Computed values

At the DFT-PBEsol level, SnPb3S4 in Pm-3m (remark: doubtful: the cell and its end members may not have kept one structure) shows a mixing energy relative to PbS and SnS in the Fm3̄m structure of 5.809 meV per atom.